[r²SCAN] (310) tetragonal Mn2B surface: work function φ = 4.2 eV
[r²SCAN] SrAgNbO4 (Cmcm): atomic volume = 16 A^3/atom
[r²SCAN+rVV10] BeGe2P2 (P-4m2): mass per unit volume = 3.91 g cm⁻³, cohesive energy (E_coh) = 4.06 eV atom⁻¹
[r²SCAN] tetragonal beta-Bi2O3: modulus of rigidity (G) = 30 GPa, elastic modulus (E) = 70 GPa; vs expt.: Bi2O3 (β (tetragonal)): Young's modulus 90 GPa (490 nm film on fused quartz, (021) oriented, nanoindentation)
[r²SCAN] ErMnRu2B4 (No. 187): atomic volume = 11 A^3/atom
[r²SCAN+rVV10] HgPd3Te4 (P-3m1): bulk modulus = 56 GPa
[r²SCAN] Th3Mo2Os5 (No. 166): mass per unit volume = 15.93 g cm⁻³, E_compound − E_competing phases = 133 meV atom⁻¹, cohesive energy (E_coh) = 7.05 eV atom⁻¹
[the RPA on formation and cohesion (on r²SCAN's orbitals)] Y2Zr2O7 (P1): RPA cohesive energy = 7.22 eV atom⁻¹
[r²SCAN] Na3Os2Sb5 (No. 7), spin-restricted: atomic volume = 24 A^3/atom
[r²SCAN+rVV10] ZnMn3Te4 (No. 129): bulk modulus = 20 GPa
[r²SCAN] Cd3Cr9AsS15 (Pm), (100) surface: specific surface energy = 0.9 J m-2
[r²SCAN] Y5C3P (No. 63): mass per unit volume = 4.92 g cm⁻³, E_compound − E_competing phases = 5 meV atom⁻¹, cohesive energy (E_coh) = 5.96 eV atom⁻¹, DOS at the Fermi level = 0.02 per eV per atom
[HSE06] Zn2BeSe3 (No. 144): calculated smallest valence-to-conduction band separation at the same k-point = 3.20 eV, calculated energy gap including spin-orbit interaction = 3.07 eV
[PBEsol] (170) YFeSi2 surface (No. 63), spin-restricted: specific surface energy = 1.7 J m-2
[r²SCAN] (001) V4N5 surface (No. 87): work function φ = 4.1 eV
[r²SCAN+rVV10] GaNbMoO7 (No. 2): net magnetization = 0.0 μ_B/atom
[r²SCAN+U] Ni2IrO5 (No. 2): ΔH_f = -1.0 eV atom⁻¹
[r²SCAN+U+rVV10] Mn2VI6 (No. 58): largest altermagnetic band splitting = 0.23 eV, average altermagnetic spin splitting = 0.032 eV, E(lowest non-altermagnetic order) − E(lowest altermagnetic order) = 1.7 meV per magnetic atom
[r²SCAN] Cu2IrO4 (No. 10): mass per unit volume = 7.20 g cm⁻³, E_compound − E_competing phases = 217 meV atom⁻¹, cohesive energy (E_coh) = 4.38 eV atom⁻¹, DOS at the Fermi level = 0.32 per eV per atom
[r²SCAN+U] Co5AsO8 (C2/m): modulus of rigidity (G) = 66 GPa, elastic modulus (E) = 175 GPa
[r²SCAN+rVV10] Sc3TiMnP5 (No. 156): atomic volume = 17 A^3/atom
[r²SCAN] (20-3) MoSi2O7 surface (No. 5) (remark: may be polar): specific surface energy = 1.1 J m-2
[r²SCAN] Ba2ZnZrS5 (Pmc21): ΔH_f = -1.9 eV atom⁻¹
[r²SCAN+rVV10] CsGaO2 (No. 122): atomic volume = 18 A^3/atom